Relaxed structures from a DFT study of these cases:
- HfCl4 adsorbed on a full inhibitor layer of aniline (bound by aniline + OH* → C6H6N* + H2O; 4.9 per nm²) on hydroxylated wurtzite ZnO(0001), with 5.6 bridging OH per nm²
- the reaction HfCl4 → HfCl3* + Cl* at a full inhibitor layer of aniline (bound by aniline + OH* → C6H6N* + H2O; 4.9 per nm²) on hydroxylated wurtzite ZnO(0001), with 5.6 bridging OH per nm²
- the reaction O-H* + HfCl4 → O-HfCl3* + HCl at a full inhibitor layer of aniline (bound by aniline + OH* → C6H6N* + H2O; 4.9 per nm²) on hydroxylated wurtzite ZnO(0001), with 5.6 bridging OH per nm²
- the reaction [C6H6N]* + HfCl4 → Cl* + [C6H6N]HfCl3 at a full inhibitor layer of aniline (bound by aniline + OH* → C6H6N* + H2O; 4.9 per nm²) on hydroxylated wurtzite ZnO(0001), with 5.6 bridging OH per nm²
- HfCl4 adsorbed on a full inhibitor layer of aniline (bound by aniline + OH* → C6H6N* + H2O; 4.9 per nm²), less one molecule per cell, on hydroxylated wurtzite ZnO(0001), with 5.6 bridging OH per nm²
- the reaction HfCl4 → HfCl3* + Cl* at a full inhibitor layer of aniline (bound by aniline + OH* → C6H6N* + H2O; 4.9 per nm²), less one molecule per cell, on hydroxylated wurtzite ZnO(0001), with 5.6 bridging OH per nm²
- the reaction [C6H6N]* + HfCl4 → Cl* + [C6H6N]HfCl3 at a full inhibitor layer of aniline (bound by aniline + OH* → C6H6N* + H2O; 4.9 per nm²), less one molecule per cell, on hydroxylated wurtzite ZnO(0001), with 5.6 bridging OH per nm²
- the reaction O-H* + HfCl4 → O-HfCl3* + HCl at a full inhibitor layer of aniline (bound by aniline + OH* → C6H6N* + H2O; 4.9 per nm²), less one molecule per cell, on hydroxylated wurtzite ZnO(0001), with 5.6 bridging OH per nm²

They can include metastable forms and reference structures, such as a clean host or a free molecule. Learned potentials proposed many of the starting structures, and made any amorphous part.

A slab (C36Cl4H46HfN6O66Zn64), relaxed in r2SCAN+rVV10 with the first 72 atoms held:
223
Lattice="12.9027 0 0 -6.4513 11.174 0 0 0 32.5" pbc="T T F"
H -0.041 1.796 6
H 6.411 1.796 6
H -1.653 4.59 6
H 4.798 4.59 6
H -3.266 7.383 6
H 3.185 7.383 6
H -4.879 10.177 6
H 1.572 10.177 6
O -0.044 1.796 6.964
O 3.194 1.811 6.997
O 6.407 1.796 6.964
O 9.645 1.811 6.997
O -1.657 4.589 6.964
O 1.581 4.605 6.997
O 4.794 4.589 6.964
O 8.033 4.605 6.997
O -3.27 7.383 6.964
O -0.032 7.398 6.997
O 3.182 7.383 6.964
O 6.42 7.398 6.997
O -4.883 10.176 6.964
O -1.644 10.192 6.997
O 1.569 10.176 6.964
O 4.807 10.192 6.997
Zn 4.696 0.817 7.592
Zn 11.148 0.817 7.592
Zn 1.662 0.919 7.625
Zn 8.113 0.919 7.625
Zn 3.084 3.61 7.592
Zn 9.535 3.61 7.592
Zn 0.049 3.712 7.625
Zn 6.5 3.712 7.625
Zn 1.471 6.404 7.592
Zn 7.922 6.404 7.592
Zn -1.564 6.506 7.625
Zn 4.887 6.506 7.625
Zn -0.142 9.197 7.592
Zn 6.309 9.197 7.592
Zn -3.177 9.299 7.625
Zn 3.275 9.299 7.625
O 1.54 0.836 9.559
O 7.991 0.836 9.559
O 4.808 0.884 9.586
O 11.26 0.884 9.586
O -0.073 3.629 9.559
O 6.379 3.629 9.559
O 3.196 3.677 9.586
O 9.647 3.677 9.586
O -1.686 6.423 9.559
O 4.766 6.423 9.559
O 1.583 6.471 9.586
O 8.034 6.471 9.586
O -3.298 9.216 9.559
O 3.153 9.216 9.559
O -0.03 9.264 9.586
O 6.421 9.264 9.586
Zn 3.163 1.796 10.166
Zn 9.615 1.796 10.166
Zn 1.551 4.59 10.166
Zn 8.002 4.59 10.166
Zn -0.062 7.383 10.166
Zn 6.389 7.383 10.166
Zn -1.675 10.177 10.166
Zn 4.776 10.177 10.166
Zn -0.034 1.787 10.272
Zn 6.417 1.787 10.272
Zn -1.647 4.58 10.272
Zn 4.804 4.58 10.272
Zn -3.26 7.374 10.272
Zn 3.191 7.374 10.272
Zn -4.873 10.168 10.272
Zn 1.578 10.168 10.272
O 3.199 1.794 12.148
O 9.613 1.765 12.122
O 1.524 4.617 12.141
O -0.037 7.375 12.142
O 6.354 7.38 12.145
O -0.017 1.833 12.229
O 6.417 1.78 12.225
O 4.785 4.497 12.205
O -1.682 4.602 12.21
O 7.962 4.603 12.159
O -3.282 7.377 12.217
O 3.26 7.39 12.194
O 1.57 10.081 12.19
O -4.892 10.153 12.209
O -1.675 10.185 12.212
O 4.774 10.227 12.179
Zn 9.581 3.631 12.712
Zn 8.028 0.785 12.754
Zn 1.614 0.862 12.816
Zn 11.241 0.927 12.816
Zn 3.105 3.649 12.825
Zn 4.804 6.355 12.823
Zn -1.634 6.478 12.82
Zn 1.611 6.482 12.777
Zn 7.967 6.472 12.788
Zn 6.366 9.236 12.782
Zn 4.779 0.895 12.904
Zn 6.406 3.634 12.908
Zn -0.051 3.706 12.879
Zn -3.282 9.235 12.862
Zn -0.06 9.212 12.854
Zn 3.199 9.234 12.873
O 8.075 0.583 14.655
O 1.662 0.796 14.739
O 9.556 3.559 14.654
O 1.798 6.638 14.699
O 11.263 1.054 14.824
O 2.934 3.725 14.76
O -0.169 3.786 14.848
O 4.832 6.131 14.753
O -1.614 6.527 14.773
O 7.89 6.559 14.761
O -3.339 9.182 14.849
O -0.084 9.161 14.84
O 3.272 9.239 14.837
O 6.33 9.25 14.772
O 4.857 0.922 14.908
O 6.463 3.605 14.893
Zn -1.708 10.179 15.245
Zn -1.865 4.656 15.333
Zn 8.059 4.658 15.337
Zn 4.789 10.348 15.251
Zn 6.637 1.693 15.449
Zn 9.482 1.771 15.431
Zn 0.077 1.882 15.394
Zn 6.258 7.341 15.424
Zn -4.982 10.162 15.423
Zn 4.681 4.341 15.533
Zn 1.454 4.78 15.477
Zn -3.296 7.295 15.481
Zn 0.071 7.278 15.468
Zn 3.453 7.368 15.462
Zn 1.554 10.024 15.591
Zn 3.075 1.964 15.702
O 9.506 5.452 16.542
O 1.32 2.039 16.885
N 8.084 1.745 16.988
N 0.789 5.974 16.998
N 4.952 7.762 16.952
H 5.091 8.77 16.984
H 5.292 2.519 17.099
N 4.392 2.996 17.076
H 8.268 0.777 17.268
H -0.916 3.918 17.259
H 7.008 4.168 17.3
H 1.557 6.571 17.307
H 1.448 0.262 17.448
H 2.805 9.14 17.382
H -0.56 10.776 17.422
H 9.498 5.265 17.488
N 1.951 9.681 17.477
H 3.64 0.583 17.574
C -1.415 10.127 17.553
N -5.101 10.411 17.611
C -2.686 10.679 17.607
Cl 4.782 10.996 17.645
H 1.168 2.515 17.708
C -3.818 9.863 17.734
H -0.209 8.374 17.807
C -1.216 8.762 17.755
C -3.611 8.48 17.891
H -4.45 7.809 18.031
C -2.323 7.954 17.958
H 2.223 4.231 18.071
C -0.889 4.599 18.109
C 0.049 5.631 18.139
C 8.105 2.526 18.159
C 7.534 3.8 18.179
H -2.186 6.905 18.179
H 3.666 5.824 18.257
C 5.181 7.33 18.274
C 3.975 3.04 18.423
H 6.869 8.593 18.572
C 2.795 3.682 18.811
C 1.672 9.717 18.839
H 6.762 0.217 18.885
C 4.429 6.313 18.853
H 10.444 3.579 19.136
C 6.166 7.935 19.078
H 5.658 1.921 19.165
C -1.737 4.382 19.186
C 7.524 4.566 19.333
H 7.083 5.55 19.303
C 0.195 6.347 19.333
H 3.096 8.183 19.3
H 9.134 1.07 19.365
C 8.659 2.042 19.354
C 4.713 2.388 19.422
H 0.949 7.122 19.397
C 0.765 10.598 19.455
Hf 6.487 10.753 19.478
C 2.341 8.838 19.712
Cl -0.042 1.853 19.809
C 2.357 3.647 20.127
C 4.592 5.976 20.189
C -1.627 5.144 20.342
H 1.446 4.168 20.39
C -0.63 6.111 20.419
C 6.356 7.57 20.409
C 8.582 2.781 20.527
C 8.022 4.054 20.524
H 3.97 5.204 20.615
C 4.266 2.345 20.736
Cl -4.451 10.317 20.714
C 0.469 10.521 20.808
C 5.534 6.616 20.983
H 7.142 8.038 20.987
C 3.077 2.962 21.099
C 2.061 8.77 21.066
H 6.198 0.042 21.221
H -2.291 4.959 21.177
Cl 4.938 10.32 21.182
H -0.496 6.702 21.318
H 8.99 2.359 21.438
H 7.971 4.642 21.432
H 4.859 1.828 21.481
C 1.094 9.594 21.631
H 2.612 8.065 21.678
H 5.648 6.345 22.025
H 2.72 2.92 22.12
H 0.86 9.539 22.687

A slab (C30ClH40N5O66Zn64), relaxed in r2SCAN+rVV10 with the first 72 atoms held:
206
Lattice="12.9027 0 0 -6.4513 11.174 0 0 0 32.5" pbc="T T F"
H -0.041 1.796 6
H 6.411 1.796 6
H -1.653 4.59 6
H 4.798 4.59 6
H -3.266 7.383 6
H 3.185 7.383 6
H -4.879 10.177 6
H 1.572 10.177 6
O -0.044 1.796 6.964
O 3.194 1.811 6.997
O 6.407 1.796 6.964
O 9.645 1.811 6.997
O -1.657 4.589 6.964
O 1.581 4.605 6.997
O 4.794 4.589 6.964
O 8.033 4.605 6.997
O -3.27 7.383 6.964
O -0.032 7.398 6.997
O 3.182 7.383 6.964
O 6.42 7.398 6.997
O -4.883 10.176 6.964
O -1.644 10.192 6.997
O 1.569 10.176 6.964
O 4.807 10.192 6.997
Zn 4.696 0.817 7.592
Zn 11.148 0.817 7.592
Zn 1.662 0.919 7.625
Zn 8.113 0.919 7.625
Zn 3.084 3.61 7.592
Zn 9.535 3.61 7.592
Zn 0.049 3.712 7.625
Zn 6.5 3.712 7.625
Zn 1.471 6.404 7.592
Zn 7.922 6.404 7.592
Zn -1.564 6.506 7.625
Zn 4.887 6.506 7.625
Zn -0.142 9.197 7.592
Zn 6.309 9.197 7.592
Zn -3.177 9.299 7.625
Zn 3.275 9.299 7.625
O 1.54 0.836 9.559
O 7.991 0.836 9.559
O 4.808 0.884 9.586
O 11.26 0.884 9.586
O -0.073 3.629 9.559
O 6.379 3.629 9.559
O 3.196 3.677 9.586
O 9.647 3.677 9.586
O -1.686 6.423 9.559
O 4.766 6.423 9.559
O 1.583 6.471 9.586
O 8.034 6.471 9.586
O -3.298 9.216 9.559
O 3.153 9.216 9.559
O -0.03 9.264 9.586
O 6.421 9.264 9.586
Zn 3.163 1.796 10.166
Zn 9.615 1.796 10.166
Zn 1.551 4.59 10.166
Zn 8.002 4.59 10.166
Zn -0.062 7.383 10.166
Zn 6.389 7.383 10.166
Zn -1.675 10.177 10.166
Zn 4.776 10.177 10.166
Zn -0.034 1.787 10.272
Zn 6.417 1.787 10.272
Zn -1.647 4.58 10.272
Zn 4.804 4.58 10.272
Zn -3.26 7.374 10.272
Zn 3.191 7.374 10.272
Zn -4.873 10.168 10.272
Zn 1.578 10.168 10.272
O 3.207 1.805 12.141
O 9.612 1.784 12.128
O 1.516 4.62 12.132
O -0.023 7.349 12.148
O 6.341 7.358 12.12
O -0.03 1.832 12.228
O 6.407 1.783 12.226
O 4.792 4.509 12.199
O -1.7 4.595 12.2
O 7.968 4.588 12.158
O -3.29 7.389 12.23
O 3.244 7.382 12.197
O 1.581 10.087 12.194
O -4.864 10.166 12.217
O -1.678 10.176 12.25
O 4.787 10.248 12.161
Zn 8.031 0.801 12.749
Zn 6.371 9.218 12.708
Zn 1.611 0.894 12.802
Zn 11.228 0.939 12.84
Zn 9.583 3.639 12.769
Zn 3.106 3.672 12.82
Zn 4.791 6.36 12.85
Zn -1.634 6.456 12.809
Zn 7.948 6.455 12.768
Zn -0.041 9.185 12.819
Zn 3.231 9.229 12.849
Zn 4.774 0.911 12.9
Zn 6.401 3.644 12.918
Zn -0.058 3.718 12.88
Zn 1.625 6.453 12.851
Zn -3.288 9.227 12.893
O 8.058 0.613 14.648
O 1.697 0.843 14.728
O 9.536 3.598 14.723
O 2.957 3.765 14.729
O 7.853 6.547 14.729
O 6.392 9.191 14.658
O -0.224 3.779 14.812
O 4.823 6.158 14.77
O -1.647 6.511 14.754
O 1.809 6.601 14.776
O -0.071 9.123 14.822
O 3.36 9.259 14.801
O 4.842 0.9 14.936
O 11.22 1.053 14.857
O 6.449 3.615 14.898
O -3.318 9.193 14.992
Zn -1.647 10.169 15.129
Zn 4.906 10.337 15.226
Zn -4.988 10.207 15.314
Zn 0.071 1.863 15.408
Zn -1.865 4.658 15.432
Zn 8.029 4.681 15.376
Zn 0.055 7.237 15.438
Zn -3.337 7.256 15.406
Zn 6.237 7.354 15.448
Zn 6.613 1.712 15.46
Zn 9.451 1.794 15.468
Zn 4.668 4.378 15.549
Zn 3.43 7.387 15.533
Zn 1.631 9.999 15.459
Zn 1.408 4.659 15.619
Zn 3.111 2.009 15.683
O 9.44 5.597 16.594
O 1.385 2.6 16.68
N 4.908 7.829 16.949
H 5.088 8.834 16.943
N 8.007 1.752 17.005
N 0.517 5.953 16.993
N 4.383 3.048 17.083
H -0.668 10.666 17.111
H 8.146 0.765 17.241
H 5.277 2.567 17.176
Cl 6.418 10.851 17.19
H -0.457 3.497 17.318
H 7.009 4.221 17.361
N 1.79 9.714 17.367
H 1.161 6.583 17.472
H 1.346 2.453 17.631
H 9.491 5.512 17.555
H 2.675 9.369 17.722
C -0.938 4.233 17.949
C -0.469 5.554 17.924
H 2.313 4.526 17.983
C -0.477 10.192 18.076
C 7.832 2.429 18.228
C 7.302 3.721 18.282
C 5.051 7.49 18.327
C 0.824 9.706 18.335
C 3.866 3.102 18.399
H 3.198 6.432 18.453
H 6.947 8.484 18.538
C 2.753 3.88 18.732
C -1.021 6.468 18.83
H -0.689 7.499 18.811
H -2.454 10.577 18.802
H 10.68 2.797 18.895
C -1.897 3.831 18.876
C 4.066 6.778 19.004
C -1.473 10.18 19.042
C 6.166 7.935 19.053
H 5.311 1.723 19.199
H 8.518 0.786 19.435
C 8.111 1.792 19.447
C 4.425 2.313 19.412
C 7.022 4.341 19.49
H 6.574 5.325 19.49
C 1.072 9.248 19.649
C -1.975 6.062 19.75
C -2.42 4.74 19.784
H 2.066 8.883 19.893
C 2.174 3.814 19.992
H 1.29 4.41 20.199
C -1.208 9.711 20.324
C 4.172 6.531 20.369
H -2.376 6.79 20.445
C 6.256 7.715 20.419
H 9.739 4.426 20.502
C 0.079 9.261 20.614
C 3.866 2.269 20.681
C 7.831 2.412 20.657
C 7.279 3.689 20.689
H 3.398 5.96 20.866
C 2.725 3.004 20.98
H 7.118 8.087 20.962
C 5.257 7.014 21.088
H -1.981 9.714 21.083
H 4.333 1.646 21.436
H 8.038 1.883 21.581
H 7.035 4.165 21.63
H 0.312 8.904 21.612
H 2.277 2.955 21.965
H 5.329 6.834 22.153
